r2SCAN gives scheelite-type PbWO4 in I41/a (temperature: 300) a lattice thermal conductivity in its best direction at 300 K by the Boltzmann equation in r2SCAN of 1.56 W/(m K), a lattice thermal conductivity in its worst direction at 300 K by the Boltzmann equation in r2SCAN of 1.46 W/(m K), a ratio of the best direction's lattice thermal conductivity to the worst's at 300 K by the Boltzmann equation in r2SCAN of 1.07, a mean lattice thermal conductivity with one isotope of each element at 300 K by the Boltzmann equation in r2SCAN of 1.53 W/(m K), a mean width of the phonons, as a share of their frequency, at 300 K by the Boltzmann equation in r2SCAN of 3.9 % and a share of the lattice thermal conductivity that is tunnelling between modes at 300 K by the Boltzmann equation in r2SCAN of 21 %.

PBEsol predicts that Ba₂Ag₃Ge₅ in P-4m2, no. 115 has a mean linear thermal expansion at 300 K in the full quasi-harmonic approximation by PBEsol of 19.3 10⁻⁶/K, a share of the other modes' expansion at 300 K that stiffening modes cancel, by PBEsol of 0.0 % and a mismatch with 21 × 10⁻⁶/K of the mean linear thermal expansion at 300 K by PBEsol of 3.7 10⁻⁶/K.

r2SCAN gives Na2WO4 in Fddd a net magnetic moment of 0.0 μB/atom.

r2SCAN, from the optical spectrum predicts that SrIrN in P4/mmm has a plasma energy of the free electrons of 5.94 eV.